Computed values

Q: What does PET-OMAD-S (machine-learned potential) give for tetragonal Y3Ru2Au (No. 123)?
A: The C44 is 36.13 GPa, the νH is 0.337, the longitudinal wave speed cL in a polycrystal is 4.061 km/s, the shear sound speed (polycrystalline) is 2.012 km/s and the Debye temperature (elastic) is 247.5 K.

Q: What does r²SCAN give for orthorhombic ordered ScP0.25As0.75 (No. 65)?
A: The computed Eg is 0.00 eV.

Q: What does PBEsol give for trigonal Cd3MgSe3Te (No. 156)?
A: The hole effective mass (harmonic mean over directions) is 0.302 m_0, the arithmetic mean of the Voigt and Reuss shear moduli is 13.87 GPa, the Young's modulus (Voigt–Reuss–Hill average) is 37.91 GPa, the C11 is 66.68 GPa and the C12 is 39.66 GPa.

Q: What does PBEsol give for tetragonal Y5Co4Cu (No. 123) (remark: without LO-TO splitting)?
A: The maximum zone-center phonon frequency (no LO-TO splitting) is 209 cm-1.